Computed values

Within HSE06//r2SCAN+rVV10, HF/fluorinated In2O3(111) (bixbyite, 0.6 HF per nm² adsorbed on a surface with 3.4 bridging F per nm²) (surface unit cell of 1.78 nm²) is found to have a valence band maximum of the slab relative to vacuum of -7.78 eV and a LUMO energy of the slab with respect to the vacuum level of -5.07 eV. The reaction PH* → P* + H* (decomposition of an adsorbed fragment; the group's H moves to a surface Ge atom that is bonded to its site) bridging neighbouring atoms of two dimers in one row (Si and Si) on otherwise clean Si0.5Ge0.5(001)-(2×1) coherently strained to Si (−2.0% strain) (surface cell area 2.36 nm²) was studied in r2SCAN+rVV10 (remark: this method missed its lab check on barriers; one random arrangement of the alloy; the reference surface relaxed to a lower form), where its activation barrier equals 1.18 eV and its reverse barrier height E_b,rev equals 0.80 eV. Within CCSD(T)//PBE0-D3(BJ), the gas-phase reaction SiMe3(hfac) → SiMe3 + hfac (hfac: hexafluoroacetylacetonato) (remark: not checked against measurements) is found to have a bond dissociation energy at 298 K (as an enthalpy) of 449.1 kJ mol⁻¹. Within HSE06, interstitial C inside the layer in free-standing monolayer 2H-MoSe2 (remark: the same atoms are lower as another defect; such sites, shapes and spins missed their lab check) is found to have a M_tot (spin only, q = +2) of 0.0 μ_B, a d_min(C–Mo) in charge state +2 of 1.93 Å, a net Bader charge of C in the +2 charge state of -0.85 e, a M_tot (spin only, q = +1) of 1 μ_B, a d_min(C–Mo) in charge state +1 of 1.98 Å and a net Bader charge of C in the +1 charge state of -0.77 e. Within r2SCAN molecular dynamics, one impact of a neutral 5 eV Ar atom on graphite(0001) (incident at 60° from the normal, on a line that passes 1.62 Å from C at the top and 0.99 Å from C at the top, slab at 0 K, depths below the host's highest atom, negative above it) (remark: one trajectory, not a mean) is found to have a projectile nearest-neighbour distance after 1.3 fs of 3.49 Å, a projectile nearest-neighbour distance after 15.6 fs of 3.14 Å, a projectile nearest-neighbour distance after 28.6 fs of 2.95 Å, a projectile nearest-neighbour distance after 41.6 fs of 2.69 Å, a projectile nearest-neighbour distance after 57.2 fs of 2.45 Å and a projectile nearest-neighbour distance after 72.8 fs of 2.63 Å. Within rev-vdW-DF2, the reaction Ru(tmm)* → Ru(CH2C(CH)CH2)* + H* on Ru(10-11) (tmm: trimethylenemethane) is found to have a r(C···H) of the scissile bond in the transition structure of 1.59 Å, a TS imaginary mode frequency with a frozen slab (absolute value) of 942 cm-1, a q_ads(TS), net Bader charge of -0.51 e and a zero-point energy correction to the forward activation energy of -0.16 eV. wurtzite-structure GaN with 4.17% of its cation sites occupied by B (film orientation (0001), -1% biaxial strain, Ga46B2N48 simulation cell, one quasi-random structure) was studied in LDA (remark: the same calculation in r2SCAN+rVV10 missed its lab check), where its basal-plane high-frequency permittivity ε_∞,11, 3 ∥ c equals 5.56 and its electronic dielectric constant along [0001] equals 5.83. Within r2SCAN, interstitial O in a-InGaZnO4 at a reduced density of 5.53 g/cm³ (charge -2, as an oxide ion, with O bonded to Zn at 1.88 Å, Ga at 1.91 Å, In at 2.29 Å) (remark: a learned potential made the glass) is found to have a highest harmonic frequency from a partial Hessian of the defect atoms only of 610 cm-1 and a q_Bader of that O of -1.28 e. Within DD-PBE0, interstitial H in amorphous In-Ga-Zn oxide (In:Ga:Zn = 3:1:2) (Fermi level at the conduction band minimum, against ½H2) (remark: a learned potential made the glass; the activation energy is too high, to judge by measurements) is found to have a sample-to-sample σ of the lowest-site formation energy plus long-range migration barrier, q = +1 of 0.15 eV. heavily La-doped In2O3 (Ia-3) with 3.12% substitution on the In sublattice (9.5×10²⁰ cm⁻³) (ordered neutral dopants, site CN = 6 (O neighbors), undoped-host lattice (r2SCAN), site sym. 2, w/o SOC) was studied in HSE06 on r2SCAN geometries (remark: not checked against measurements; another form is close in energy, and other methods may prefer it), where its ratio of free-carrier concentration in the host bands to dopant concentration equals 0.00 and its theoretical gap between occupied and unoccupied bands of the doped supercell at the sampled k-points equals 2.701 eV. Within r2SCAN + a Boltzmann size-effect model, the palladium boride Pd2B (Pnnm) ((101) single crystal, transport along [010], fully diffuse surface scattering (p = 0)) (remark: not checked against measurements; its bulk resistivity comes from a calculation that missed its lab check) is found to have a thin-film resistivity at 295 K and 5 nm thickness of 16.0 μΩ-cm, a thin-film resistivity at 295 K and 10 nm thickness of 12.0 μΩ-cm and a thin-film resistivity at 295 K and 20 nm thickness of 9.87 μΩ-cm. atomic I on W(110) was studied in rev-vdW-DF2 (remark: this method missed its lab check on binding energies), where its harmonic Gibbs free energy of adsorption at 10 Pa and 200 °C equals -2.63 eV, its harmonic Gibbs free energy of adsorption at 10 Pa and 300 °C equals -2.42 eV and its harmonic Gibbs free energy of adsorption at 10 Pa and 400 °C equals -2.21 eV. A C atom (in C7H6O; bonded to H and 2 C; one of 5 alike) of reacted benzaldehyde (inserted into a surface Si-O bond) on amorphous SiO2 with 4.1 OH per nm² (coverage 0.69 per nm²) was studied in r2SCAN+rVV10 (remark: one small patch, and a learned potential made the glass; the surface is metastable, as it has a lower form; other products may be lower), where its bond distance R(C–H) equals 1.08 Å, its internuclear distance of the carbon-carbon bond equals 1.39 Å and its z coordinate relative to the highest non-hydrogen atom of the slab without adsorbate equals 2.5 Å. the gas-phase dissociation GeEtCl → GeEt + Cl was studied in r2SCAN-D4//ωB97X-D3(BJ) (remark: not checked against measurements), where its bond cleavage energy at 0 K equals 4.20 eV. Within r2SCAN, an O vacancy with added N near the interface of amorphous Al2O3 on bixbyite In2O3(001) (4.7 Å into the bixbyite In2O3 from interface 1) (remark: one site in one model; a metastable level in HSE06; the same calculation in HSE06 missed its lab check) is found to have a +2/+1 ionization level above the VBM of bixbyite In2O3 of 0.15 eV and a +1/0 ionization level above the VBM of bixbyite In2O3 of 0.54 eV. oxygen vacancy near the a-Al2O3/a-SiO2 interface (layer: amorphous Al2O3, distance from interface 2: 2.1 Å, bonded atoms: 3 Al) was studied in HSE06 (remark: one site in one model; this method missed its lab check), where its effective correlation energy U (negative for negative-U behavior), charge state -1 equals -0.02 eV.